DFT results

When the aqueous oxidation of the Si-Si bond of Si(BH3⁻)(SiH3)(OH)-SiH3 (a cluster model of silicon with boron) by peracetic acid (3 further explicit waters, etchant at 1 mol/L, one-step oxidation) is calculated with ωB97M-V/SMD//B3LYP-D4 (remark: this method missed its lab check), the gas-phase electronic part of the Gibbs energy barrier at 25 °C is -2.3 kJ/mol, the continuum solvation part of the Gibbs energy barrier at 25 °C is 49.8 kJ/mol, the zero-point part of the Gibbs energy barrier at 25 °C is 6.4 kJ/mol, the thermal enthalpy part of the Gibbs energy barrier at 25 °C is -0.9 kJ/mol and the entropic (-TΔS) part of the Gibbs energy barrier at 25 °C is 56.5 kJ/mol. We ran ωB97M-V/SMD//B3LYP-D4 on Sn–O bond rupture upon OH⁻ attack on the Sn-silicate model compound Sn(OH)$_3$-OSi(OH)$_3$ in aqueous media (3 extra explicit H2O, [etchant] = 1 M, hydrolysis pathway) (remark: this method missed its lab check; rough, as its top isn't a saddle; the metal has fewer neighbors than in many solids, so may react far more easily than its film; the metal may hold too few waters; ωB97M-V's barriers on metals are below measured ones; forms with a further bridge, which can be much lower, were left out) and found that its gas-phase electronic part of the Gibbs energy barrier at 25 °C is 0.4 kJ/mol, its continuum solvation part of the Gibbs energy barrier at 25 °C is 33.6 kJ/mol, its zero-point part of the Gibbs energy barrier at 25 °C is 0.8 kJ/mol, its thermal enthalpy part of the Gibbs energy barrier at 25 °C is -4.1 kJ/mol and its entropic (-TΔS) part of the Gibbs energy barrier at 25 °C is 7.7 kJ/mol. When the silicon nitride wet-etch step in which two HF molecules cleave the Si-N bond of the model cluster Si(NHSiH$_3$)$_3$-NH$_2$ in water (associative route in 1 M pre-associated etchant with 3 extra explicit solvent waters) is calculated with ωB97M-V/SMD//B3LYP-D4 (remark: this method missed its lab check; ωB97M-V's Si-N barriers are far below those from measured etch rates), the gas-phase electronic part of the Gibbs energy barrier at 25 °C is 8.6 kJ/mol, the continuum solvation part of the Gibbs energy barrier at 25 °C is 1.0 kJ/mol, the zero-point part of the Gibbs energy barrier at 25 °C is 8.0 kJ/mol, the thermal enthalpy part of the Gibbs energy barrier at 25 °C is -6.3 kJ/mol and the entropic (-TΔS) part of the Gibbs energy barrier at 25 °C is 14.4 kJ/mol. We ran ωB97M-V/SMD//B3LYP-D4 on hydrolysis of the B-O bond in B(OH)$_2$-OSi(OH)$_3$ (a borosilicate glass cluster model) by water in aqueous solution (+3 explicit H2O, pure H2O, associative) (remark: this method missed its lab check) and found that its gas-phase electronic part of the Gibbs energy barrier at 25 °C is 16.5 kJ/mol, its continuum solvation part of the Gibbs energy barrier at 25 °C is -11.8 kJ/mol, its zero-point part of the Gibbs energy barrier at 25 °C is 0.3 kJ/mol, its thermal enthalpy part of the Gibbs energy barrier at 25 °C is -5.2 kJ/mol and its entropic (-TΔS) part of the Gibbs energy barrier at 25 °C is 55.6 kJ/mol.